Simulation summary

Within rMS-RPBEl, the (100) facet of PtIrTiMg (I$\bar{4}$m2) (10.3 Å thick film) is found to have an average DOS within approximately ±0.2 eV of the Fermi level of 0.722 states/eV per atom.